## non-crystalline In–Ga–Zn oxide with [In]:[Ga]:[Zn] = 10:1:1, metal atom (of those within 4 Å) whose 1s level changes most at an O vacancy (charge +2)
HSE06 ΔSCF on r2SCAN geometries results
remark: not checked against measurements; a learned potential made the glass; some sites aren't minima in HSE06; some sites include a lasting rearrangement of the glass
dispersion (1 s.d.) of indium 3d core-level shifts among the 16 such sites occupied by indium: 0.27 eV

## non-crystalline In₂O₃, nearest metal to an H on metal at an O vacancy holding two H (charge +2)
r2SCAN ΔSCF results
remark: not checked against measurements; a learned potential made the glass
dispersion (1 s.d.) of indium 3d core-level shifts among the 4 such sites occupied by indium: 0.17 eV